Relaxed structures from a DFT study of N on O's site next to Nb on Zr's site in ZrO2 (P21/c)

They can include metastable forms and reference structures, such as a clean host or a free molecule. Learned potentials proposed many of the starting structures, and made any amorphous part.

A periodic cell (NNbO95Zr47), relaxed in r2SCAN:
144
Lattice="-4.2817 -10.4501 -5.2588 4.2817 -10.4501 5.2588 -11.1779 5.2251 5.2588" pbc="T T T"
Zr -3.378 -10.23 -3.729
O -4.955 -9.106 -2.742
O -4.482 -11.791 -2.511
O -4.476 -6.568 -2.513
O -2.626 -14.793 -1.818
O -7.792 -9.576 -1.808
O -2.615 -9.558 -1.822
O -2.629 -4.348 -1.81
Zr -6.064 -10.663 -1.526
Zr -6.054 -5.444 -1.53
Zr -3.817 -13.28 -1.106
Zr -3.816 -8.055 -1.102
Zr -8.983 -8.03 -1.089
O -2.088 -17.41 -0.816
O -7.243 -12.192 -0.817
O -2.09 -12.178 -0.805
O -12.384 -6.96 -0.815
O -7.222 -6.974 -0.824
O -2.09 -6.955 -0.812
O -0.239 -19.631 -0.115
O -5.394 -14.405 -0.121
O -0.239 -14.405 -0.113
O -10.542 -9.183 -0.112
O -5.398 -9.171 -0.111
O -0.232 -9.173 -0.145
O -5.4 -3.957 -0.113
O -0.241 -3.951 -0.119
O -10.546 -3.899 -0.121
O -4.917 -11.712 0.116
O -4.91 -6.49 0.12
N -10.008 -6.394 0.178
O -3.065 -13.938 0.809
O -8.21 -8.711 0.825
O -3.056 -8.721 0.809
O -8.251 -3.58 0.822
O -13.368 -3.488 0.816
O -3.069 -3.487 0.819
Zr -1.335 -18.067 1.102
Zr -6.492 -12.84 1.099
Zr -1.337 -12.844 1.108
Zr -11.606 -7.584 1.107
Zr -6.499 -7.616 1.095
Zr -1.328 -7.613 1.097
Zr -11.639 -2.391 1.094
Zr -6.493 -2.401 1.113
Zr -1.335 -2.39 1.104
Zr -4.251 -15.456 1.519
Zr 0.903 -15.455 1.527
Zr -9.407 -10.226 1.53
Zr -4.251 -10.225 1.526
Zr 0.904 -10.23 1.525
Nb -9.427 -5.041 1.453
Zr -4.254 -5.005 1.525
Zr 0.912 -4.994 1.518
Zr -4.254 0.226 1.533
O -2.521 -16.547 1.809
O -7.676 -11.323 1.813
O -2.533 -11.338 1.831
O -12.841 -6.114 1.834
O -7.742 -6.064 1.788
O -2.531 -6.108 1.816
O -7.694 -0.91 1.824
O -2.527 -0.873 1.816
O -10.932 -3.943 2.438
O -5.824 -14.33 2.509
O -0.674 -14.33 2.516
O -10.971 -9.09 2.523
O -5.826 -9.103 2.511
O -0.676 -9.111 2.504
O -5.84 -3.884 2.513
O -0.675 -3.881 2.51
O -5.839 1.342 2.513
O -5.343 -17.022 2.731
O -10.5 -11.79 2.748
O -5.35 -11.795 2.743
O -5.396 -6.565 2.735
O -0.198 -6.572 2.742
O -10.513 -1.373 2.742
O -5.355 -1.351 2.745
O -0.2 -11.793 2.755
O -10.474 -6.539 2.762
O -3.495 -14.791 3.433
O -8.652 -9.576 3.449
O -3.504 -9.575 3.447
O 1.655 -9.572 3.44
O -8.68 -4.382 3.425
O -3.509 -4.356 3.444
O -8.65 0.866 3.441
O -8.653 -14.8 3.454
Zr -12.077 -10.666 3.734
Zr -6.925 -10.667 3.732
Zr -1.779 -10.675 3.74
Zr -12.077 -5.451 3.732
Zr -6.945 -5.433 3.735
Zr -1.771 -5.447 3.728
Zr -12.075 -0.22 3.733
Zr -6.92 -0.219 3.737
Zr -6.901 -15.893 3.753
Zr -4.695 -13.282 4.136
Zr -9.822 -2.847 4.138
Zr -9.838 -13.286 4.156
Zr 0.465 -13.283 4.16
Zr -9.836 -8.055 4.16
Zr -4.697 -8.053 4.154
Zr 0.466 -8.058 4.151
Zr -4.69 -2.837 4.159
Zr -9.825 2.391 4.165
O -8.11 -12.182 4.445
O 2.189 -12.182 4.449
O -8.103 -6.969 4.439
O -2.969 -6.959 4.442
O -8.106 -1.749 4.441
O -2.974 -12.198 4.471
O -6.266 -9.177 5.141
O -1.109 -9.184 5.138
O -6.27 -3.96 5.141
O -10.938 -11.717 5.377
O -5.778 -11.709 5.372
O -0.647 -11.725 5.388
O -10.941 -6.493 5.383
O -5.782 -6.494 5.379
O -0.635 -6.494 5.368
O -10.933 -1.264 5.371
O -5.785 -1.269 5.378
O -10.938 3.958 5.378
O -9.089 -8.709 6.077
O -3.935 -8.724 6.068
O 1.216 -8.711 6.073
O -9.086 -3.495 6.065
O -3.939 -3.489 6.075
O -9.079 1.732 6.063
Zr -7.355 -7.619 6.366
Zr -2.211 -7.616 6.361
Zr -7.359 -2.393 6.366
Zr -5.122 -10.23 6.782
Zr -5.115 -5.011 6.795
O -8.547 -11.319 7.072
O -8.548 -6.102 7.074
O -3.395 -6.109 7.08
O -8.544 -0.876 7.073
O -6.693 -9.113 7.771
O -6.698 -3.881 7.773
O -6.221 -6.572 8.009
Zr -7.794 -5.446 8.993

A periodic cell (NNbO95Zr47, charge -1, net moment 1 μB), relaxed in r2SCAN:
144
Lattice="-4.2817 -10.4501 -5.2588 4.2817 -10.4501 5.2588 -11.1779 5.2251 5.2588" pbc="T T T"
Zr -3.365 -10.239 -3.735
O -4.951 -9.107 -2.749
O -4.477 -11.793 -2.511
O -4.475 -6.571 -2.511
O -2.637 -14.801 -1.811
O -7.791 -9.582 -1.813
O -2.625 -9.583 -1.819
O -2.627 -4.35 -1.807
Zr -6.072 -10.658 -1.528
Zr -6.056 -5.45 -1.526
Zr -3.821 -13.278 -1.101
Zr -3.811 -8.063 -1.107
Zr -9.019 -8.012 -1.066
O -2.088 -17.416 -0.812
O -7.241 -12.194 -0.815
O -2.097 -12.182 -0.804
O -7.233 -6.965 -0.823
O -2.082 -6.965 -0.819
O -12.44 -6.949 -0.801
O -0.237 -19.637 -0.115
O -5.393 -14.407 -0.119
O -0.244 -14.404 -0.107
O -10.569 -9.21 -0.107
O -5.383 -9.181 -0.12
O -0.238 -9.184 -0.117
O -5.392 -3.96 -0.115
O -0.232 -3.953 -0.11
O -10.555 -3.912 -0.126
O -4.919 -11.716 0.122
N -10.128 -6.515 0.116
O -4.906 -6.494 0.116
O -3.066 -13.933 0.816
O -8.197 -8.731 0.807
O -3.057 -8.715 0.812
O -13.371 -3.485 0.82
O -8.216 -3.494 0.803
O -3.066 -3.488 0.818
Zr -1.335 -18.067 1.104
Zr -6.498 -12.834 1.109
Zr -1.34 -12.842 1.109
Nb -11.604 -7.574 1.062
Zr -6.494 -7.616 1.097
Zr -1.327 -7.613 1.1
Zr -11.635 -2.393 1.104
Zr -6.499 -2.397 1.103
Zr -1.336 -2.391 1.109
Zr -4.257 -15.454 1.524
Zr 0.903 -15.454 1.53
Zr -9.436 -10.197 1.522
Zr -4.252 -10.227 1.526
Zr 0.901 -10.229 1.527
Zr -9.431 -5.04 1.495
Zr -4.255 -5.007 1.529
Zr 0.926 -4.991 1.521
Zr -4.255 0.231 1.545
O -2.515 -16.542 1.807
O -7.694 -11.326 1.818
O -2.525 -11.324 1.82
O -12.799 -6.11 1.811
O -7.659 -6.094 1.812
O -2.522 -6.1 1.81
O -7.68 -0.879 1.81
O -2.525 -0.874 1.812
O -5.823 -14.323 2.51
O -0.672 -14.328 2.518
O -11.03 -9.103 2.522
O -5.827 -9.103 2.51
O -0.674 -9.106 2.513
O -10.988 -3.884 2.51
O -5.827 -3.879 2.516
O -0.673 -3.879 2.511
O -5.843 1.353 2.521
O -5.334 -17.011 2.708
O -10.503 -11.793 2.748
O -5.355 -11.785 2.747
O -5.342 -6.568 2.748
O -0.195 -6.573 2.741
O -10.5 -1.348 2.743
O -0.198 -11.793 2.752
O -10.487 -6.561 2.764
O -5.353 -1.345 2.751
O -3.496 -14.797 3.438
O -8.666 -9.56 3.435
O -3.498 -9.569 3.442
O 1.652 -9.579 3.447
O -3.498 -4.349 3.443
O -8.654 0.872 3.427
O -8.669 -14.799 3.455
O -8.655 -4.356 3.459
Zr -12.075 -10.663 3.731
Zr -6.937 -10.667 3.725
Zr -1.77 -10.667 3.739
Zr -12.071 -5.459 3.73
Zr -6.936 -5.445 3.731
Zr -1.766 -5.444 3.726
Zr -12.072 -0.22 3.733
Zr -6.926 -0.223 3.737
Zr -6.904 -15.908 3.76
Zr -9.857 -8.054 4.149
Zr -9.837 -2.845 4.148
Zr -9.839 -13.285 4.155
Zr -4.688 -13.282 4.154
Zr 0.463 -13.282 4.162
Zr -4.69 -8.054 4.154
Zr 0.469 -8.055 4.156
Zr -4.692 -2.835 4.16
Zr -9.83 2.383 4.164
O -2.958 -12.182 4.442
O 2.194 -12.19 4.445
O -8.116 -6.966 4.445
O -2.96 -6.955 4.444
O -8.116 -1.738 4.447
O -8.122 -12.172 4.451
O -6.27 -9.176 5.136
O -1.11 -9.179 5.146
O -6.263 -3.96 5.145
O -10.94 -11.714 5.38
O -5.786 -11.707 5.371
O -0.633 -11.718 5.381
O -10.942 -6.496 5.383
O -5.787 -6.496 5.379
O -0.629 -6.491 5.362
O -10.934 -1.263 5.372
O -5.785 -1.277 5.38
O -10.939 3.951 5.384
O -9.021 1.686 6.043
O -9.093 -8.715 6.074
O -3.936 -8.717 6.064
O 1.217 -8.71 6.076
O -9.092 -3.49 6.077
O -3.934 -3.498 6.076
Zr -7.364 -7.619 6.36
Zr -2.207 -7.612 6.362
Zr -7.358 -2.395 6.365
Zr -5.123 -10.227 6.778
Zr -5.118 -5.011 6.799
O -8.548 -11.323 7.078
O -8.553 -6.103 7.075
O -3.408 -6.122 7.088
O -8.554 -0.898 7.087
O -6.704 -9.112 7.767
O -6.708 -3.883 7.772
O -6.231 -6.575 8.007
Zr -7.795 -5.449 8.994

A periodic cell (NNbO95Zr47, charge -2, net moment 2 μB), relaxed in r2SCAN:
144
Lattice="-4.2817 -10.4501 -5.2588 4.2817 -10.4501 5.2588 -11.1779 5.2251 5.2588" pbc="T T T"
Zr -3.381 -10.229 -3.728
O -4.963 -9.1 -2.746
O -4.489 -11.794 -2.51
O -4.465 -6.57 -2.513
O -2.631 -14.805 -1.812
O -7.797 -9.594 -1.813
O -2.642 -9.575 -1.8
O -2.633 -4.353 -1.803
Zr -6.083 -10.656 -1.529
Zr -6.056 -5.451 -1.536
Zr -3.815 -13.278 -1.105
Zr -3.82 -8.056 -1.1
Zr -9.042 -7.974 -1.082
O -2.078 -17.423 -0.835
O -7.238 -12.199 -0.817
O -2.09 -12.184 -0.81
O -12.454 -6.967 -0.812
O -7.204 -6.982 -0.838
O -2.082 -6.966 -0.817
O -0.244 -19.633 -0.119
O -5.388 -14.408 -0.124
O -0.242 -14.399 -0.121
O -10.562 -9.223 -0.108
O -5.383 -9.187 -0.115
O -0.24 -9.181 -0.107
O -5.389 -3.964 -0.12
O -0.266 -3.962 -0.111
O -10.579 -3.875 -0.087
O -4.913 -11.719 0.123
N -10.045 -6.504 0.092
O -4.899 -6.494 0.121
O -3.061 -13.923 0.806
O -8.2 -8.733 0.815
O -3.063 -8.708 0.823
O -13.391 -3.464 0.837
O -8.197 -3.518 0.786
O -3.073 -3.482 0.823
Zr -1.33 -18.062 1.095
Zr -6.483 -12.842 1.111
Zr -1.34 -12.843 1.105
Zr -11.615 -7.563 1.06
Zr -6.502 -7.615 1.095
Zr -1.329 -7.616 1.099
Zr -11.629 -2.403 1.104
Zr -6.503 -2.399 1.093
Zr -1.335 -2.394 1.105
Zr -4.258 -15.458 1.52
Zr 0.908 -15.455 1.525
Zr -9.407 -10.22 1.519
Zr -4.255 -10.23 1.529
Zr 0.899 -10.23 1.533
Zr -9.444 -5.038 1.472
Zr -4.257 -5.008 1.527
Zr 0.91 -4.997 1.515
Zr -4.256 0.235 1.551
O -2.488 -16.525 1.78
O -7.679 -11.334 1.82
O -2.52 -11.317 1.815
O -12.855 -6.096 1.84
O -7.659 -6.097 1.814
O -2.519 -6.097 1.808
O -7.681 -0.888 1.809
O -2.527 -0.871 1.803
O -5.819 -14.314 2.504
O -0.663 -14.323 2.509
O -10.97 -9.101 2.515
O -5.824 -9.101 2.512
O -0.676 -9.105 2.517
O -11.002 -3.888 2.53
O -5.826 -3.882 2.514
O -0.674 -3.882 2.513
O -5.861 1.342 2.52
O -5.246 -17.023 2.645
O -10.499 -11.802 2.744
O -0.194 -6.577 2.731
O -10.498 -1.356 2.743
O -5.351 -1.35 2.749
O -5.348 -11.786 2.75
O -0.199 -11.791 2.755
O -10.514 -6.558 2.773
O -5.339 -6.567 2.75
O -3.472 -14.793 3.416
O -8.649 -9.567 3.444
O -3.5 -9.571 3.448
O -3.497 -4.354 3.443
O -8.666 0.843 3.443
O -8.644 -14.792 3.459
O 1.65 -9.584 3.45
O -8.654 -4.354 3.458
Nb -6.852 -15.918 3.722
Zr -12.068 -10.667 3.723
Zr -6.924 -10.671 3.736
Zr -1.779 -10.677 3.745
Zr -12.081 -5.442 3.734
Zr -6.935 -5.442 3.729
Zr -1.764 -5.447 3.725
Zr -12.071 -0.217 3.729
Zr -6.922 -0.223 3.736
Zr -9.847 -8.056 4.148
Zr -9.834 -2.848 4.149
Zr -9.819 -13.303 4.154
Zr -4.712 -13.321 4.156
Zr 0.462 -13.283 4.16
Zr -4.689 -8.052 4.159
Zr 0.466 -8.057 4.154
Zr -4.689 -2.84 4.16
Zr -9.814 2.399 4.17
O -2.965 -12.189 4.438
O 2.19 -12.192 4.44
O -8.111 -6.964 4.445
O -2.96 -6.956 4.444
O -8.104 -1.753 4.445
O -8.119 -12.164 4.455
O -6.27 -9.17 5.138
O -1.109 -9.183 5.146
O -6.258 -3.962 5.148
O -0.62 -6.489 5.332
O -10.942 -11.705 5.374
O -5.779 -11.698 5.373
O -0.636 -11.72 5.382
O -10.942 -6.491 5.386
O -5.779 -6.495 5.383
O -10.931 -1.269 5.368
O -5.774 -1.287 5.379
O -10.958 3.96 5.384
O -9.094 -8.706 6.075
O -3.937 -8.717 6.071
O 1.215 -8.701 6.074
O -9.093 -3.488 6.085
O -3.923 -3.503 6.07
O -9.1 1.716 6.066
Zr -7.356 -7.616 6.363
Zr -2.196 -7.61 6.368
Zr -7.351 -2.4 6.365
Zr -5.121 -10.227 6.783
Zr -5.096 -5.014 6.82
O -8.545 -11.308 7.075
O -8.556 -6.103 7.073
O -3.379 -6.121 7.094
O -8.54 -0.878 7.068
O -6.704 -9.111 7.762
O -6.702 -3.89 7.771
O -6.234 -6.571 8.002
Zr -7.793 -5.449 8.994
